Computed values

crystal & space group & theory & density of states within about 0.4 eV of the Fermi level [states/eV per atom] \\
\hline
MgCd3Hf4Bi4 & Amm2 & PBEsol & 0.442 \\